Computed values

Crystal & Symmetry & System & Method & Remark & Result \\
\hline
Ta2W5 & R-3m & (0001) surface, 19.3 Å film & DFT (LDA) & - & WF 4.45 eV \\
Au4Cu4Sn & I4/m & (001) surface, 6.5 Å film & vdW-DF2 & doubtful: it includes the strain energy of another functional's geometry & surface energy σ 0.41 J/m^2 \\
Co$_{2}$PdNi(11$\bar{2}$0) & P$\bar{6}$m2 & 6.4 Å film & DFT-r2SCAN & - & average nearest-neighbor distance ⟨d$_{NN}$⟩ 2.404 Å; film thickness (nucleus to nucleus) 5.539 Å; minimum atomic pair distance r$_{min}$ 2.332 Å \\
Si$_{6}$CGe$_{5}$ & C222 & - & DFT-HSE06 & - & calculated largest gap near E$_{F}$ 0.664 eV; calculated energy separation between the highest filled and lowest empty states 0.664 eV \\